Task: estimate the PBEsol on rescaled r²SCAN geometries result for a free-standing [110] nanowire (d = 0.58 nm) of AlNb₃ [Pm3̄n, No. 223] (11 atoms/cell, cell formula Al₃Nb₈) (remark: this method missed its lab check on elements' work functions; partly reconstructed from the ideal cut).
Answer: Φ 3.66 eV

Task: estimate the HSE06 hybrid DFT result for Sc on the Hf site in monoclinic HfO₂ (charge +1, spin 1, about C1 symmetry, nucleus: O with 3 Hf at 2.04 to 2.14 Å, 2.71 Å from the atom with the most spin) (remark: a lower, rearranged state exists).
Answer: ¹⁷O principal hyperfine coupling constant (smallest in magnitude) 0.25 MHz, intermediate-magnitude principal value of the ¹⁷O hyperfine tensor 0.34 MHz, ¹⁷O A-tensor eigenvalue of largest magnitude -9.65 MHz and core-polarization contribution to the ¹⁷O isotropic hyperfine coupling constant 2.73 MHz

Task: estimate the rev-vdW-DF2 result for adsorbed CH₃C(CH₃)NH on Al-terminated NiAl(100).
Answer: nearest-neighbour C_ads–Al_surf distance 2.13 Å, nearest-neighbour N_ads–Al_surf distance 1.96 Å, internal C-C bond length of the adsorbate 1.53 Å and carbon–nitrogen bond length in the adsorbate 1.52 Å

Task: estimate the HISS result for interstitial hydrogen near the interface between amorphous HfO₂ and the underlying amorphous In₂O₃ (host a-In₂O₃, depth from interface 1: 0.9 Å, bonded neighbors: 1 O at q = +1, 2 In at q = -1) (remark: one site in one model; one charge is only metastable; its depth differs with its charge; the same calculation in HSE06 missed its lab check).
Answer: +1/-1 CTL referenced to the VBM of amorphous In₂O₃ 4.28 eV

Q: What does DD-PBE0 on HSE06 geometries give for Be on the Al site neighboring C on the N site in wurtzite AlN (charge -1, spin 1/2, about C3v symmetry, nucleus: Al with 4 N at 1.89 to 1.93 Å, 2.94 Å from the atom with the most spin)?
A: The ²⁷Al quadrupolar coupling constant is 4.04 MHz and the Voronoi atomic spin population ρ is 0.005 electrons.

Task: estimate the HSE06 hybrid DFT result for Fe on the Ga site neighboring Li on the Ga site in wurtzite GaN [P6₃mc, No. 186] (charge 0, spin 5/2, about C1 symmetry, nucleus: Fe with 4 N at 1.85 to 1.95 Å, part of the defect and with the most spin) (remark: the ground state is unsure; may be spin-contaminated).
Answer: Voronoi atomic spin population ρ 3.841 electrons, PAW-sphere s spin population of the atom 0.018 electrons, site-projected net spin of p character (PAW sphere) 0.079 electrons and N_d↑ − N_d↓ in the atom's PAW sphere 3.660 electrons

Q: What does r2SCAN meta-GGA give for GaSb [F4̄3m, No. 216] (under [111] uniaxial tensile stress)?
A: The σ_true (tension, ε = 1%) is 0.97 GPa, the σ_true (tension, ε = 2.5%) is 2.47 GPa, the σ_true (tension, ε = 5%) is 4.72 GPa, the σ_true (tension, ε = 7.5%) is 6.68 GPa, the σ_true (tension, ε = 10%) is 8.21 GPa and the σ_true (tension, ε = 12.5%) is 9.31 GPa.

Q: What does RPBE//r²SCAN+rVV10 give for the reaction AsH3(g) → AsH2* + H* (dissociative adsorption) at the two atoms of one dimer (bare As and bare As) on clean AlAs(001)-c(4×4)β (middle dimer in the block, 1.28 nm² in-plane cell) (remark: not checked against measurements; other bonds change too)?
A: The E(product) − E(separated reactants) is 1.35 eV.

Q: What does HSE06 on r²SCAN+rVV10 geometries give for Li/Si co-substituted wurtzite AlN with cation-site fractions of 12.5% Li and 25% Si (cell relaxed to zero stress, single Al₃₀Si₁₂Li₆N₄₈ SQS, all units switched together via the layered hexagonal phase) (remark: not checked against measurements)?
A: The barrier height for polarization switching is 224.2 meV per formula unit.

Q: What does HSE06-D3(BJ)//r²SCAN+rVV10 with a ωB97M-V cluster correction give for the etch step (*O)3SiCl + HF(g) + H2O(g) → (*O)2SiClF + *OH + H2O(g) (HF breaking the Si-O back bond, with H2O as the proton's relay) on low-cristobalite SiO₂(101) surface with 4.9 Cl per 100 Å² (cell area 1.63 nm²) (remark: r2SCAN+rVV10 missed its lab check on barriers)?
A: The forward barrier from the adsorbed state is 0.97 eV and the energy of the transition state with respect to the infinitely separated reactants is 0.26 eV.

Q: What does HSE06 ΔSCF on r²SCAN+rVV10 geometries give for a surface Si atom (bonded to 3 C, and to C of the adsorbate; 0.1 Å above the adsorbate-free surface's top heavy atom) beside reacted GaMe3 (split into C2H6Ga (on C) and CH3 (on Si)) on bare 4H-SiC(11-20) (coverage 0.93 per nm²) (remark: its lab check passed, but had no case like this; other products may be lower)?
A: The Si 2p3/2 BE (vs. E_vac of the adsorbate-free surface, one-point calibration to experiment) is 105.16 eV and the E_B(Si 2p3/2) − E_B(substrate Si 2p3/2) is -0.40 eV.

Task: estimate the LAK on r²SCAN geometries result for an O atom (bonded to 2 In, 1 Ga and 1 Zn at 1.87 to 2.21 Å) in amorphous In-Ga-Zn oxide (In:Ga:Zn = 2:1:3) (defect-free, quenched sample 3) (remark: such values missed their lab check; a learned potential made the glass; the sign means little, as η is near 1).
Answer: ¹⁷O QCC (C_Q) 1.67 MHz

Task: estimate the PBEsol on r²SCAN geometries result for one impact of a neutral 50 eV Ar atom on bare Si(111), with adatoms and rest atoms (2×2) (straight down the normal, aimed 1.28 Å off the Si atom sitting 1.3 Å below the top and 1.35 Å off the Si atom sitting 1.8 Å below the top, slab at 0 K) (remark: not checked against measurements; not converged with the k-mesh; one trajectory, not a mean).
Answer: residual energy change of the relaxed slab with the Ar and everything it emitted, at rest, versus the pristine slab and the isolated projectile 10.80 eV

Task: estimate the HSE06 on r²SCAN geometries result for an O atom (bonded to 1 In and 2 Ga; 2.72 Å from the defect) at an O vacancy (charge +2; the missing O was bonded to 2 Ga and 1 Zn; nearest metals Ga at 1.7 Å, Ga at 2.3 Å, Zn at 2.5 Å, Ga at 3.4 Å and Zn at 3.7 Å) in amorphous multicomponent oxide with In, Ga and Zn cations in a mole ratio of 2:3:1 (remark: such values missed their lab check; a learned potential made the glass; includes a lasting rearrangement of the glass).
Answer: ¹⁷O QCC (C_Q) 4.17 MHz

Q: What does r²SCAN ΔSCF on r²SCAN+rVV10 geometries give for an F atom (in F5W; bonded to W; F-W 1.86 Å; one of 4 alike) of the adsorbed product of the step S-H* + WF6 → S-WF5* + HF on zinc-blende ZnS(110) with one H₂S per top-layer Zn, one third dissociated to SH + H (at a coverage of 0.82/nm²) (remark: not checked against measurements; the surface is metastable, as it has a lower form; the product may have lower forms)?
A: The ΔBE_initial(F 1s) vs. F bonded to W in WF₆(g) is -1.64 eV.

Task: estimate the r²SCAN+rVV10 result for the reaction Ga(NMe2)* + F* + HNMe2(g) → Ga(NMe2)2* + HF(g) at a top Ga atom (originally bonded to 6 F) on GaF3(01-12) at its sixfold site (2.01 nm² cell) (remark: not checked against measurements; a state may be metastable).
Answer: ligand uptake energy (negative = exothermic) 0.41 eV

Q: What does r2SCAN meta-GGA give for Be/Hf co-substituted wurtzite GaN with cation-site fractions of 16.7% Be and 16.7% Hf (fully relaxed, single Ga₃₂Be₈Hf₈N₄₈ SQS) (remark: not checked against measurements)?
A: The lattice constant a is 3.207 Å and the c-axis lattice constant is 5.087 Å.

Q: What does LAK on r²SCAN geometries give for an In atom (bonded to 5 O at 2.12 to 2.20 Å) in amorphous indium gallium oxide with an atomic In:Ga ratio of 3:1 (quenched structure 5, no defects) (remark: such values missed their lab check, which had only other elements; a learned potential made the glass)?
A: The ¹¹⁵In C_Q is 247 MHz.

Q: What does DFT (PBEsol) give for the band of the skeletal bend at C bonded to Co, Ir and O (mixed with the symmetric Co-C stretch of CH bonded to two C and Co; skeletal bend at Ir bonded to C, Co and 9 Ir; the 3rd highest in wavenumber of 3 such; one mode per cell) at the reacting site after the step CoCp(CO)2 → Co(C5H5)(CO)* + CO* on Ir(111) (clean) (1.0 nm² surface cell) (remark: not checked against measurements; the product may have lower forms)?
A: The per-cell infrared absorption intensity for light polarized normal to the surface is 0.5 km/mol.

Q: What does PBEsol on r²SCAN geometries give for Sn on the B site in TiB₂ [P6/mmm, No. 191] (remark: not checked against measurements; may not be converged with the cell's size)?
A: The solution energy of Sn relative to bulk Sn and bulk B is 8.76 eV.

Task: estimate the RPBE + harmonic transition-state theory on rescaled r²SCAN geometries and vibrations result for interstitial Cl (Clᵢ) diffusion in WSi₂ [I4/mmm, No. 139] (fast-diffusion direction, parallel to the (001) plane) (remark: not checked against measurements; most of the impurity would be trapped at vacancies, so a measured diffusivity would be lower).
Answer: common logarithm of the diffusion constant in m² s⁻¹ at 100 °C -28.1, common logarithm of the diffusion constant in m² s⁻¹ at 400 °C -18.4, common logarithm of the diffusion constant in m² s⁻¹ at 800 °C -13.9, Arrhenius activation energy E_a of diffusion at 400 °C 1.61 eV and log₁₀ of the diffusivity prefactor in m²/s at 400 °C -6.3

Q: What does CCSD(T)//ωB97X-D3(BJ) give for the gas-phase dissociative ionization e⁻ + Se(OH)(OtBu) → Se(OtBu) + OH⁺ + 2 e⁻ (remark: not checked against measurements)?
A: The thermodynamic threshold (T = 0 K) is 15.81 eV.

Task: estimate the r2SCAN meta-GGA result for (100) cleavage through a layer of substitutional Sn on Mo sites in Mo [Im3̄m, No. 229] (Γ_Sn = 2.52 nm⁻² (1 per 4 primitive 2D cells), cell charge q = 0, cleaved between atomic planes spaced by 1.58 Å) (remark: r2SCAN probably overstates the clean faces' magnetism).
Answer: traction at a rigid opening displacement of 0.25 Å 27.3 GPa, traction at a rigid opening displacement of 0.45 Å 35.4 GPa, traction at a rigid opening displacement of 0.65 Å 37.2 GPa, traction at a rigid opening displacement of 0.9 Å 34.4 GPa, traction at a rigid opening displacement of 1.4 Å 24.1 GPa and traction at a rigid opening displacement of 2.2 Å 10.7 GPa

Task: estimate the harmonic transition-state theory on r²SCAN+rVV10//rev-vdW-DF2 result for the Si₃H₈* → SiH₃SiH₂* + SiH₃* step on Si-terminated tetragonal-phase MoSi₂(112) at a CO pre-coverage of 9.7 nm⁻² (supercell area of 1.24 nm²) (remark: the same calculation in rev-vdW-DF2 missed its lab check on clean surfaces' barriers; the layer has a lower arrangement that the search missed; the surface itself rearranges; counts from the reactant's rearranged layer; may include a further rebuilding of the surface; only an estimate, as no saddle converged).
Answer: common logarithm of the reaction probability per surface collision from the gas phase at 300 °C, layer blocking not included -24.4